crystal & symmetry & case & functional & remark & result \\
\hline
Ge3Si2C & #156 & neutral silicon on the germanium site (next to 1 C), 54-atom cell & DFT-PBEsol & - & electronic DOS in a window of about ±0.4 eV centered on the Fermi energy 0.135 states/eV per atom \\
Cs3K3Te2SSe3 & #146 & - & DFT-HSE06 & - & calculated energy gap 1.74 eV \\
Cr3Al & #223 & - & BLYP & - & electronic DOS in a window of about ±0.4 eV centered on the Fermi energy 0.681 states/eV per atom \\
SnPbTi2O6 & I4mm & - & GW (G0W0@HSE06) & - & E_onset (α = 10 μm⁻¹) 3.935 eV; reflectivity R(λ = 589 nm) 16.88 %; refractive index at a wavelength of 589 nm 2.395; imaginary refractive index (589 nm) 0.000; refractive index at a wavelength of 193 nm 2.940; imaginary refractive index (193 nm) 1.038 \\
KSO4 & P-1 & neutral O vacancy (site 3 of 4), 24-atom cell & RS-DDH & - & calculated widest DOS gap near the Fermi level E_F 7.919 eV; calculated energy gap between occupied and unoccupied states 7.919 eV \\
ZnCrAlS4 & Imma & - & DFT-r2SCAN & - & lattice parameter a 7.068 Å; b-axis lattice constant 7.080 Å; c lattice constant 10.01 Å \\
H2PbAlO2F3 & P-1 & N substituting for O (3-fold site), 1 in 8 & r²SCAN+rVV10 & - & total magnetic moment per cell 1 μB \\
(11-20) LiGeBiTe3 surface & #156 & 8.5 Å film & vdW-DF3-opt2 & doubtful: it includes the strain energy of another functional's geometry & surface energy 0.42 J m-2 \\